Q: What does transition-state theory on rev-vdW-DF2//r2SCAN+rVV10 give for the reaction RuO4 → RuO3* + O* at a full inhibitor layer of benzaldehyde (bound by benzaldehyde → benzaldehyde*; 2.2 per nm²), less one molecule per cell, on bare (100) face of TiN (1.78 nm² cell, gas at 10 Pa) (remark: not checked against measurements; from a constrained structure, not a true saddle; its electronic state is in doubt; other bonds change too; with estimated vibrations)?
A: The log10 of the reverse rate constant in s⁻¹ (250 °C) is -2.6.